{"compound": "Si3As2Se8", "space_group": "No. 49", "method": "DFT-r2SCAN", "reflectance difference between polarizations at 633 nm [points]": 60}